Computed values

formula  space group  system  experiment  theory  remark  result
amorphous Si3N4 with 4.3×10¹⁴ cm⁻² NH2 and 4.3×10¹⁴ cm⁻² NH  -  reaction Mo(MeCp)(CO)2(NO) → Mo(MeCp)(CO)(NO)* + CO (Mo(MeCp)(CO)2(NO) = dicarbonyl(methylcyclopentadienyl)(nitrosyl)molybdenum) at a full inhibitor layer of acetic acid (bound by AcOH + NH2* → C2H3O2* + NH3; 4.3 per nm²), less one molecule per cell,, supercell area 1.16 nm², p_gas = 10 Pa  -  transition-state theory on optB88-vdW//r2SCAN+rVV10  not checked against measurements; its edge-sharing tetrahedra may be unusually reactive; one patch of a glass that a learned potential made; the slab has a lower form; with estimated vibrations  log10 k_fwd (k_fwd in s⁻¹, adsorbed reactant) at 250 °C -4.4
aluminum  Fm-3m  substitutional Ti on the Al site at the (111) intrinsic stacking fault, with respect to the same site in the bulk  -  r2SCAN (VASP)  not checked against measurements; the reference site may not be converged  E_site at d = 1.2 Å from the fault center (hexagonal layer) -0.101 eV; segregation energy in a cubic-stacked layer 3.5 Å from the fault centre -0.071 eV; segregation energy in a cubic-stacked layer 5.8 Å from the fault centre 0.016 eV; segregation energy in a cubic-stacked layer 10.4 Å from the fault centre -0.047 eV
amorphous InGaZnO4 of low density (4.75 g/cm³)  -  O atom (neighbours In at 2.13 Å (which has 4 O), In at 2.13 Å (5 O), Zn at 2.17 Å (4 O), In at 2.27 Å (5 O); 2.28 Å from the defect) at an O vacancy (charge +2; the missing O was bonded to 3 In and 1 Ga; nearest metals In at 2.4 Å, In at 2.6 Å, Ga at 2.7 Å, In at 3.0 Å and Zn at 3.6 Å)  -  HSE06 on r2SCAN geometries  such values missed their lab check; a learned potential made the glass; the structure isn't a minimum in HSE06; includes a lasting rearrangement of the glass  NQCC C_Q for ¹⁷O 2.79 MHz; EFG tensor asymmetry 0.73
SiMe3(OMe) adsorbed on amorphous Al2O3 with 7.2 OH per nm²  -  coverage 0.90 × 10¹⁴ cm⁻², molecular state  -  RPBE-D3//r2SCAN+rVV10  not checked against measurements; one small patch, and a learned potential made the glass; the surface is metastable, as it has a lower form  adsorbate binding energy E_b (more negative = stronger binding) -1.06 eV
amorphous InZnO_x (In/Zn = 1/3)  -  O atom (bonded to 1 In and 3 Zn; 2.96 Å from the defect) at an O vacancy holding one H (charge -1; as H on metal; the missing O was bonded to 1 In and 3 Zn; nearest metals Zn at 1.5 Å, Zn at 1.7 Å, Zn at 1.8 Å, Zn at 2.6 Å and Zn at 2.9 Å)  -  r²SCAN  not checked against measurements; a learned potential made the glass; metals trap two of the electrons, and in HSE06 such forms are almost never as stable as charge +1; without the cell's charged background, about 0.2 eV higher per unit of positive charge; with the core hole its sign may differ  initial-state O 1s binding energy relative to the average for oxygen in the defect-free film 0.03 eV; change in the atom's initial-state O 1s binding energy on introducing the defect 0.06 eV
Ga2O3 in the amorphous phase  -  O atom (neighbours Ga at 1.78 Å (which has 3 O), Ga at 1.92 Å (5 O), Ga at 1.94 Å (5 O); 3.02 Å from the defect) at an O vacancy holding one H (charge 0; as H on metal; the missing O was bonded to 3 Ga; nearest metals Ga at 1.1 Å, Ga at 1.8 Å, Ga at 3.0 Å, Ga at 3.5 Å and Ga at 3.7 Å)  -  r²SCAN  not checked against measurements; a learned potential made the glass; this form is never the stable one in HSE06  A_iso(¹⁷O) -46.1 MHz; oxygen-17 principal hyperfine parameter A of smallest magnitude -31.6 MHz; principal ¹⁷O HFCC (middle in magnitude) -32.0 MHz; largest-magnitude principal value of the ¹⁷O hyperfine tensor -74.7 MHz
amorphous indium gallium zinc oxide with an atomic ratio of In:Ga:Zn = 4:1:1  -  O atom (bonded to 4 In; 3.04 Å from the defect) at an O vacancy holding one H (charge +1; as H on metal; the missing O was bonded to 2 In, 1 Ga and 1 Zn; nearest metals In at 2.1 Å, Ga at 2.1 Å, In at 2.2 Å, Zn at 2.4 Å and Zn at 3.4 Å)  -  HSE06 on r2SCAN geometries  such values missed their lab check; a learned potential made the glass  NQCC C_Q for ¹⁷O 2.64 MHz
bare W(110)  -  HfCl4 adsorbed on a full inhibitor layer of trimethoxy(propyl)silane (bound by Si(nPr)(OMe)3 → SiC5H13O2* + CH2O* + ½ H2; 2.0 per nm²), 1.48 nm² cell  -  optB88-vdW//r2SCAN+rVV10  not checked against measurements  molecular adsorption energy, E(surface + molecule) − E(surface) − E(molecule) -1.96 eV
HCOOH* dissociation into HCO* and OH* on Mo(321)  -  -  -  rev-vdW-DF2  not checked against measurements  Δ_rE for separately adsorbed species -1.83 eV
rutile TiO2 with 1 Zn for Ti and 2 Ta for Ti in 8 formula units  -  lowest arrangement found, stress-free, space group Imm2, the ideal rutile cell's axes a ≤ b, single domain at 0 K and fixed strain  -  GGA-PBEsol  the same calculation in r2SCAN+rVV10 missed its lab check; functionals disagree on whether it's polar; the cell is polar, so this may be a frozen ferroelectric's response; undoped rutile TiO2 comes out much too soft  effective dielectric constant along the c axis over a ±1 MV/cm field range 163; field-induced polarization at 1 MV/cm along the c axis 14.34 μC/cm²; energy storage density at 1 MV/cm along c 6.49 J/cm³
substrate-free Hf0.5Zr0.5O2 film 6 cation layers thick, cut parallel to the (100) plane of the monoclinic P21/c crystal  -  ordering: alternating Hf/Zr planes, biaxial strain: +1.5%, adsorbates: none  -  r2SCAN+rVV10  not checked against measurements  mean Bader charge of the cations in cation layer 1, counted inward from the surface and averaged over the two faces 2.57 e; mean Bader charge of the cations in cation layer 2, counted inward from the surface and averaged over the two faces 2.65 e; mean Bader charge of the cations in cation layer 3, counted inward from the surface and averaged over the two faces 2.66 e
aqueous cleavage of the Ge-Ge bond of GeH3-GeH3 (a cluster model of germanium) by HF2⁻  -  adduct-free direct pathway, 1 M etchant, 3 added explicit waters  -  LC-ωPBE-D3(BJ)/SMD//B3LYP-D4  this method missed its lab check; rough, as its top isn't a saddle; ωB97M-V's barriers for Ge and SiGe are far above those from measured etch rates  activation free energy at 25 °C (largest rise from the reactants or any earlier minimum) 166.1 kJ mol⁻¹; log10 k (Eyring, per bond, k in s⁻¹, 25 °C, 1 M etchant) -16.3
the gas-phase reaction HfI4 + SiH3NHSiH3 → Hf(N(SiH3)2)I3 + HI  -  second reactant: a molecular model of an imide bridge; surface modeled: silicon nitride  -  transition-state theory with Eckart tunneling on r2SCAN-D4//ωB97X-D3(BJ)  not checked against measurements; another of the model's groups binds in the highest saddle, which may lie too low  log₁₀[k_∞(100 °C)/(cm³ molec⁻¹ s⁻¹)] -24.5; log₁₀[k_∞(200 °C)/(cm³ molec⁻¹ s⁻¹)] -22.5; log₁₀[k_∞(300 °C)/(cm³ molec⁻¹ s⁻¹)] -21.2; log₁₀[k_∞(400 °C)/(cm³ molec⁻¹ s⁻¹)] -20.2
near-interfacial V_O in an amorphous Al2O3/In3GaZn2O8 bilayer, both layers amorphous  -  a-In3GaZn2O8 side of interface 1, d = 1.3 Å  -  r²SCAN  one site in one model; shallow levels aren't counted; a nearby site is lower; a lower state of another sort isn't counted; a lower structure may be missing  stable charge state across the a-In3GaZn2O8 band gap 2 e
Ni3Ti-type Pt3Ti  -  -  a = 5.52, c = 9.019 Å (D0_24)  r²SCAN  -  lattice parameter along the a axis 5.550 Å; length of lattice vector c 9.041 Å
interstitial Cl in amorphous In-Ga-Zn oxide (In:Ga:Zn = 5:1:6)  -  at a site where it rests at charge -1 as a chloride ion, with Cl bonded to Zn at 2.44 Å, Zn at 2.49 Å, In at 2.63 Å, In at 2.68 Å, Fermi level at the conduction band minimum, against ½Cl2  -  HSE06 (relaxed in HSE06)  a learned potential made the glass; not checked against measurements; one site in one model  charged-state formation energy (q = -1) 0.30 eV
clean (-111)-oriented monoclinic HfO2 surface  -  C atom (bonded to 2 O and C, and to O of the surface) of intact adsorbed acetic acid, adsorption density 0.76 nm⁻²  -  HSE06 ΔSCF on r2SCAN+rVV10 geometries  its lab check passed, but had no case like this; at best metastable, as a reacted form is lower  carbon 1s ionisation energy referred to the adsorbate-free surface's vacuum level after calibration against a single measured line 294.58 eV
In(CH3)3* on clean TiN(100)  -  coverage 0.86 × 10¹⁴ cm⁻², molecular state  -  r2SCAN+rVV10  this method missed its lab check  adsorbate binding energy E_b (more negative = stronger binding) -1.48 eV
near-interface H interstitial in Si4O5N2/Si(001)  -  2.5 Å into the Si from interface 2, bonded to 2 Si at charge +1, bonded to 1 Si at charge -1, Fermi level at the VBM of Si, against H2 molecules  -  HISS  one site in one model; its depth differs with its charge; not checked against measurements  ΔH_f (q = +1) 0.32 eV; ΔH_f (q = -1) 2.29 eV
Rb–Tl pair (neutral atoms, isolated)  -  collision: head-on, energy: CM frame, electronic state: lowest found  -  scalar-relativistic MP2  not checked against measurements  distance of closest approach at 300 eV 0.976 Å; distance of closest approach at 1000 eV 0.724 Å; distance of closest approach at 3000 eV 0.525 Å
amorphous SiO2 with 4.1 OH/nm²  -  reaction O-H* + butanal → O-(butanal·H)*, 1.45 nm² supercell  -  HSE06-D3(BJ)//r2SCAN+rVV10  r2SCAN+rVV10 missed its lab check on barriers; one patch of a glass that a learned potential made; the slab has a lower form  activation barrier relative to the adsorbed state 1.35 eV; apparent barrier (transition state vs. separated reactants) 0.12 eV
Si(100)-(2×1):H, one H per surface dimer atom  -  reaction Si-H* + GaMe3 → Si-GaMe2* + CH4 (ligand exchange on a hydrogen-ended surface), 1.18 nm² surface cell  -  transition-state theory on rev-vdW-DF2//r2SCAN+rVV10  not checked against measurements  log10 of the surface reaction rate constant in s⁻¹, starting from the adsorbed state, at 300 °C 3.5; log10 of the surface reaction rate constant in s⁻¹, starting from the adsorbed state, at 400 °C 4.8
Si substituted for Mo at the (211) twin boundary of C11b-type MoSi2  -  Γ = 1/0.85 nm⁻² (antisite atoms)  -  RPBE  not checked against measurements  segregation energy at the free surface minus that at the interface per antisite atom (both negative if bound), for the most stable site on either fracture surface -2.02 eV
4H-silicon carbide  P63mc  Mg atom occupying a Si lattice site (Mg_Si), 4H polytype, charge -1, spin 1/2, on the quasi-cubic site of Si, about Cs symmetry, nucleus: Si with 4 C at 1.85 to 1.89 Å, 1.85 Å from the atom with the most spin, mean of 2 alike  -  r2SCAN on HSE06 geometries  -  net spin within the atom's Voronoi cell 0.000 electrons
gas-phase reaction MoOF4 + Si(NH2)(OSiH3)3 → Mo(NHSi(OSiH3)3)(OH)F4  -  second reactant: a molecular model of an amino group on oxide; surface modeled: silicon oxynitride  -  transition-state theory with Eckart tunneling on ωB97M-V//ωB97X-D3(BJ)  not checked against measurements  log₁₀[k_∞(100 °C)/(cm³ molec⁻¹ s⁻¹)] -35.8; log₁₀[k_∞(200 °C)/(cm³ molec⁻¹ s⁻¹)] -31.9; log₁₀[k_∞(300 °C)/(cm³ molec⁻¹ s⁻¹)] -29.3; log₁₀[k_∞(400 °C)/(cm³ molec⁻¹ s⁻¹)] -27.4
AlRe2  I4/mmm  rhenium atoms randomly occupying aluminum lattice sites, Al-site fraction 19%, overall site fraction 6.2/100  -  GGA-PBEsol  -  ρ 16.7 g/cc; volume change relative to the perfect crystal with the same number of lattice sites (uncertainty at least 0.5 percentage points) 0.7 %
Ge-doped tetragonal ZrO2 (P42/nmc) with 6.25% of the cation sites substituted  -  epitaxially strained to the (111) plane of the polar phase at 0% biaxial strain, in its own lowest-energy orientation, single Zr30Ge2O64 SQS  -  r2SCAN+rVV10  -  average Bader charge of Ge 2.48 e; average Bader charge of Zr 2.70 e; average Bader charge of O -1.34 e
atomic H coadsorbed with 5.8 preadsorbed CH3C per nm² on Ir(111)  -  surface cell area 1.03 nm²  -  rev-vdW-DF2  -  shortest H-Ir distance (adsorbate H, surface Ir) 1.61 Å
the reaction CH3C(O)CHCHCHC* → CH2C(O)CHCHCHC* + H* on Rh(211)  -  -  -  r2SCAN+rVV10//rev-vdW-DF2  the same calculation in rev-vdW-DF2 missed its lab check; the slab's lower magnetic state isn't used  activation barrier relative to the adsorbed reactant 0.57 eV
gas-phase reaction GaMe2(nPr) → GaMe2 + nPr  -  -  -  a collision-limit estimate on ωB97M(2)//PBE0-D3(BJ)  not checked against measurements  upper-limit estimate of log10(k_∞ / s⁻¹) at T = 200 °C -14.4; upper-limit estimate of log10(k_∞ / s⁻¹) at T = 300 °C -8.5; upper-limit estimate of log10(k_∞ / s⁻¹) at T = 400 °C -4.4
Hacac adsorbed on Si-terminated MnP-type RhSi(011) (axes b < a < c)  -  Hacac: acetylacetone (enol)  -  RPBE//rev-vdW-DF2  the same calculation in rev-vdW-DF2 missed its lab check  adsorption energy ΔE_ads (exothermic negative) -0.14 eV; formation energy relative to CH4(g), H2O(g) and H2(g) 5.98 eV
protonolysis channel of the gas-phase ScCl3 + (CH3)2NNH2 reaction leading to Sc(CH3N(CH3)NH)Cl2 + HCl  -  -  -  PW6B95-D3(BJ)//ωB97X-D3(BJ)  the same calculation in ωB97M-V missed its lab check on transition metals' reaction enthalpies  ΔH of reaction at 298 K 13.0 kJ mol⁻¹